## La2Zn3MnGe4 in P-4m2
r²SCAN results
DOS within ~0.4 eV of EF: 0.338 states/eV per atom
electron spin polarization in an energy window around EF: -41.27 %
largest atomic spin magnetic moment: 3.923 μB

## LiAgCdGeSe3Te in P1
PBEsol results
average volume per atom: 26.1 Å³ per atom